Crystal; Space group; Method; Cell volume per atom [A^3/atom]
AgPtF6; P-1; HSE06 hybrid DFT; 14.4